Within GGA-PBEsol, halite-type Ga0.75Sc0.25N with aluminum replacing 25% of the host cations (zero stress, one Ga24Sc12Al12N48 special quasirandom structure (SQS)) (remark: the same calculation in r2SCAN+rVV10 missed its lab check) is found to have an energy relative to the wurtzite phase of 335.0 meV per formula unit. calcium and tantalum co-doped AlN, hexagonal BN-like polymorph with planarity enforced, 33.3% and 16.7% of cation sites respectively (zero stress, one Al24Ca16Ta8N48 special quasirandom structure (SQS)) was studied in r2SCAN+rVV10 (remark: not checked against measurements), where its energy relative to the wurtzite phase equals 80.8 meV per formula unit. Within GGA-PBEsol, zinc blende AlN with Sc on 27.1% of the cation sites (stress-free, one quasi-random Al35Sc13N48 cell) (remark: not checked against measurements) is found to have an energy relative to the wurtzite phase of 92.8 meV per formula unit. Within r2SCAN+rVV10, zincblende GaN with 25% Sc cation substitution (zero stress, one Ga36Sc12N48 special quasirandom structure (SQS)) (remark: not checked against measurements) is found to have an energy relative to the wurtzite phase of 15.5 meV per formula unit.